Simulation summary

crystal & symmetry & method & net μ$_{spin}$ (SOC) [μB per formula unit] \\
\hline
HfNb$_3$Ru$_4$ & Pmmm & r²SCAN & 1.26 \\
La$_7$Pt$_2$Ge$_2$ & Imm2 & r²SCAN & 2.76 \\
TlPt(PO$_4$)$_2$ & R$\bar{3}$ & r²SCAN & 0.72 \\
La$_8$Sn$_3$Bi$_3$ & C2 & r2SCAN+rVV10 & 0.99 \\